{"compound": "monoclinic hafnium oxide", "space_group": "P21/c, No. 14", "system": "In_Hf, charge 0, spin 1/2, about C1 symmetry, nucleus: Hf with 7 O at 2.03 to 2.27 Å, 4.68 Å from the atom with the most spin", "method": "r2SCAN on HSE06 geometries", "remark": "a lower, rearranged state exists; the isotropic part lacks core polarization", "isotropic hyperfine coupling constant of ¹⁷⁷Hf [MHz]": 8.80, "¹⁷⁷Hf dipolar HFC A_dip (A∥ = A_iso + 2A_dip) [MHz]": 0.98}
{"compound": "ordered Hf0.5Zr0.5O2", "space_group": "Pc, No. 7", "system": "(Al_Zr–V_O) defect complex, polar orthorhombic phase, Hf and Zr in alternate (001) planes, charge +2, spin 1/2, on the O site with 2 Hf and 2 Zr at a mean 2.19 Å, about C1 symmetry, nucleus: Hf with 6 O at 2.00 to 2.21 Å, 3.26 Å from the atom with the most spin", "method": "r2SCAN on HSE06 geometries", "remark": "the isotropic part lacks core polarization", "isotropic hyperfine coupling constant of ¹⁷⁷Hf [MHz]": -4.07, "¹⁷⁷Hf dipolar HFC A_dip (A∥ = A_iso + 2A_dip) [MHz]": -0.18}